First-principles data

Pd6Ge2S in P-62m / MVS / calculated band gap 0.00 eV
BeZn4Se3Te2 in Imm2, (100) surface, 8.1 Å film / r2SCAN / calculated band gap 2.21 eV
Si2CGe in Fmm2, (1 1 0) facet, 6.5 Å slab / TASK / calculated band gap 0.34 eV
Zr2Pt2S3Se5 in Pm / LDA (remark: doubtful: the gap is so narrow that the bands may be crossed or inverted) / calculated band gap 0.06 eV
FrInO2 in I-42d / HSE06 / calculated band gap 3.14 eV
HfNb2Sn in P21/m, (0 1 0) facet, 5.4 Å slab / HSE06 / calculated band gap 0.00 eV
Pb6S2SeTe3 in C2/m, (0 1 0) facet, 13.2 Å slab / vdW-DF2 / calculated band gap 0.95 eV
PtNi6Zn2 in C2/m, (1 0 0) facet, 3.8 Å slab / HSE06 / calculated band gap 0.00 eV
IrNi6Ag in P4/mmm / PBEsol / calculated band gap 0.00 eV
Ba2AuSb in Fm-3m, (110) surface, 14.3 Å film / PBEsol / calculated band gap 0.47 eV
Ta4CoIr3Ge4 in R3m / optPBE-vdW / calculated band gap 0.00 eV
Ca3Pd2Ag in P4/mmm, (1 1 0) facet, 7.5 Å slab / HSE06 / calculated band gap 0.00 eV
GaCl3, sheet / HSE06 (remark: doubtful: two programs disagree under PBEsol) / calculated band gap 5.53 eV
Pb7S2Se2Te3 in P-1 / HISS+SOC / calculated band gap 0.23 eV
Au6Ag2Zn3 in C2/m / HSE06 / calculated band gap 0.00 eV
BaRh2In in R-3m / HISS / calculated band gap 0.00 eV
GeSeTe in C2/m / rVV10 / calculated band gap 0.00 eV
Sn2SO3 in R-3m / HSE06 / calculated band gap 3.18 eV
MgB2, (10-11) film, approximately 11 Å thick, with Au on the outermost Mg sites / HSE06 / calculated band gap 0.00 eV
GeSbSe in C2/m / r²SCAN+rVV10 / calculated band gap 0.26 eV
Sr2ZnPAs in Cmc21, (100) surface, 8.4 Å film / optB88-vdW / calculated band gap 0.51 eV
Ge3C in R-3m, (11-20) facet, 3.6 Å slab / r2SCAN / calculated band gap 0.20 eV
SrWO4 in P2/c, (0 1 0) facet, 5.8 Å slab / HISS / calculated band gap 7.08 eV
MoCu in P4/mmm, (1 1 0) facet, 9.1 Å slab / LDA / calculated band gap 0.00 eV
Ge in P43212, (1 0 0) facet, slab thickness 5.9 Å, H-passivated / optB88-vdW / calculated band gap 1.42 eV
SrGeSe3 in C2/m, (0 0 1) facet, 18.8 Å slab / r2SCAN / calculated band gap 1.69 eV
InGa3TeSe2S in Pm / HSE06+D3(BJ) / calculated band gap 1.50 eV
GaAl2Sb3 in Cc, (010) surface, 13.0 Å film / HISS+SOC / calculated band gap 1.24 eV
La3Zn2Ga in Cmmm, (1 0 0) facet, 7.8 Å slab / HSE06 / calculated band gap 0.00 eV
Cd4FeOSe4 in I-4 / HSE06 (remark: doubtful) / calculated band gap 1.12 eV
MgCd3S3Se in Cm, (0 1 0) facet, 8.3 Å slab / r2SCAN / calculated band gap 2.40 eV
CuBiS2 in R-3m / HSE06 / calculated band gap 1.57 eV; vs observed: CuBiS2 (Pnma): band gap 1.65 eV (approximate value)